Calculated properties

SnZrScC [P6₃mc] / PET-OMat-S (machine-learned potential) / frequency of the lowest Γ-point optical mode (negative values denote imaginary frequencies) 59.45 cm⁻¹
AlB5N6 [P3m1] / RS-DDH / calculated maximum gap around the Fermi energy 5.090 eV / calculated electronic gap between occupied and empty levels 5.090 eV
AlNi₄ [C2/m], Sn_Al, 1 in 6 / DFT (r2SCAN) / lattice parameter along the a axis 7.860 Å / b 3.584 Å / cell parameter along the c axis 5.557 Å / average bond length at the dopant site (12 nearest neighbors) 2.567 Å / lattice volume change on a per-atom basis 2.013 %
(112̄0) CuKTe surface [P6̄m2], 19.7 Å film / hybrid DFT (HSE06) / valence band maximum below the vacuum level 4.12 eV
ZrSiC₂ [Cm] / DFT (r2SCAN) / calculated density 4.614 g/cm3 / ⟨d_NN⟩ 1.967 Å / average distance from Zr to its 5 nearest neighbors 2.271 Å
(010) Mo₃Nb₂Ti surface [Amm2], 11.4 Å film / DFT-PBEsol / density of states within about 0.2 eV of the Fermi energy 1.077 states/eV per atom
CdZn6Se7 [R3m], neutral Cd-on-Zn antisite (site 3 of 6), 42-atom cell / HISS / calculated maximum gap around the Fermi energy 2.372 eV / calculated electronic gap between occupied and empty levels 2.372 eV
InYO₃ [P6₃cm], Ta_Y (site 2 of 2), 1 in 6 / MACE-MPA-0 (machine-learned potential) / ΔE_sub 2.73 eV